DFT results

| Compound | System | Theory | Remark | Result |
|---|---|---|---|---|
| HCl adsorbed on bare α-quartz SiO2(0001), closed by siloxane bridges | coverage 0.70 per nm², intact | r²SCAN+rVV10 | - | minimum H-bond length, adsorbate Cl-H···O (H···acceptor distance) 2.28 angstrom; largest Cl-H bond length change upon adsorption 0.005 angstrom |
| amorphous InGaZnO4 of low density (4.75 g/cm³) | O atom (bonded to 1 Ga and 2 Zn; 2.66 Å from the defect) at interstitial H (charge -1; as a hydroxyl; nearest metals Zn at 2.6 Å, In at 2.7 Å, Ga at 2.7 Å, Zn at 2.8 Å and Ga at 2.9 Å) | LAK on r²SCAN geometries | such values missed their lab check; a learned potential made the glass; metals trap two of the electrons, and in HSE06 such forms are almost never as stable as charge +1; includes a lasting rearrangement of the glass; the sign means little, as η is near 1 | ¹⁷O C_Q -3.79 MHz |